Formula; Space group; System; Method; Total energy per atom referenced to zero strain [meV atom⁻¹]; Mean in-plane stress σ∥ (positive = tensile) [GPa]
AlGaO3; R3c, #161; (11-20) in-plane biaxial strain of +1%; MACE-MPA-0 (machine-learned potential); 2.287; 3.872